DFT results

BeCu2GeS4 (#82) | DFT-r2SCAN | mean atomic volume: 17.1 Å³/atom
Mg2MoO4 (#91) | r2SCAN+U | mean atomic volume: 11.3 Å³/atom